Computed values

| formula | space group | case | theory | result |
|---|---|---|---|---|
| NiCu | No. 65 | - | GGA-PBEsol | crystal density 9.352 g cm⁻³; average nearest-neighbor distance 2.420 Å; a 2.581 Å; b 4.094 Å; c 4.109 Å; shortest interatomic distance involving Ni 2.420 Å |
| PdAgCu2 | No. 123 | - | GGA-PBEsol | crystal density 10.51 g cm⁻³; average nearest-neighbor distance 2.628 Å; a 3.934 Å; c 3.485 Å; average distance from the Pd site to its 12 nearest neighbors 2.679 Å |
| TlI | - | sheet, +2% biaxial strain in its plane | DFT-LDA | conduction band minimum below the vacuum level 2.9 eV |
| ZnSiS3 | - | isolated sheet | MACE-MPA-0 (machine-learned potential) | ΔE_f -0.4 eV/atom |
| BaSr2Sn3O9 | No. 123 | - | GGA-PBEsol | volume per atom 14 A^3/atom |
| ZrIr4Ga | No. 216 | - | SevenNet-l3i5 (machine-learned potential) | volume per atom 17 A^3/atom |
| fluorite-type cobalt disilicide | No. 225 | - | DFT-LDA | near-Fermi-level density of states (DOS, window half-width ≈ 0.2 eV) 0.331 states/eV per atom; mean magnitude of the group velocity on the Fermi surface 7.684 10⁵ m/s |
| SiGe | P3m1 | +2% biaxial strain in the (10-10) plane, other dimensions held | PET-MAD-S 1.6 (machine-learned potential) | strain energy per atom 9.940 meV atom⁻¹; average of the two in-plane principal stresses (tension taken as positive) 3.482 GPa |